compound  space group  case  functional  remark  result
KMnPdF5  Imma, #74  -  PBE+U  -  net magnetic moment 0.00 μB/atom
CoIrAl2  Pmma, #51  -  PBEsol  -  density 9.911 g/cm³; mean distance to the nearest neighbour 2.497 Å; lattice constant a 5.109 Å; lattice constant b 3.934 Å; lattice constant c 5.087 Å; mean distance from the Ir site to its 11 nearest neighbours 2.638 Å
TiIrO4  Cmmm, #65  -  LDA  -  volume 10.3 Å³/atom
In2AlAsSb2  P3m1, #156  +2% biaxial strain in the (0001) plane  r2SCAN  without LO-TO splitting  highest zone-center phonon frequency 313 cm-1
MgCdTe2  I-42d, #122  -  PBEsol  -  volume 33.8 Å³/atom
Sn3Si5  P-43m, #215  -  r2SCAN  -  density 4.088 g/cm³; mean distance to the nearest neighbour 2.474 Å; lattice constant a 5.865 Å; mean distance from the Si site to its 4 nearest neighbours 2.515 Å
AuCuSnBi  P3m1, #156  -  PBEsol  -  volume 21.7 Å³/atom
TaWMo2N4  P3m1, #156  -0.5% uniaxial strain along [0001]  vdW-DF-C09  -  calculated band gap 0.00 eV
FeSi-type ruthenium monosilicide  -  -  MACE-MPA-0 (machine-learned potential)  -  volume 13.2 Å³/atom
In2PAs  P3m1, #156  -1.5% uniaxial strain along [0001]  GW (G0W0@PBE)  -  calculated smallest direct gap 0.688 eV
TaNbN2  Amm2, #38  -1% uniaxial strain along [100]  PBE  -  volume 10.7 Å³/atom
Sc2AlN3  Immm  +3% biaxial strain in the (001) plane, other dimensions held  r2SCAN  doubtful  mean electron effective mass 0.36 m_e